{"compound": "GeBiSbSe4", "system": "two-dimensional crystal", "method": "vdW-DF2", "remark": "doubtful", "ionisation energy [eV]": 5.0}
{"compound": "Na2HgO2 (sodium mercury oxide)", "system": "thin film exposing the (110) face, about 7 Å thick", "method": "HSE", "ionisation energy [eV]": 5.8}